Computed values

[r2SCAN molecular dynamics] pristine TiN(100), one impact of a neutral 25 eV Xe atom, perpendicular impact, aimed 1.08 Å laterally from a surface N at the very top and 1.12 Å from a Ti atom 0.2 Å beneath the top, 0 K slab (remark: one trajectory, not a mean): greatest depth of the Xe (below the host's highest atom, negative above it) = -0.49 Å, closest approach of the projectile to any N atom = 2.16 Å, closest approach of the projectile to any Ti atom = 2.04 Å, greatest recoil energy of any of the slab's Ti atoms = 5.03 eV, greatest recoil energy of any of the slab's N atoms = 2.44 eV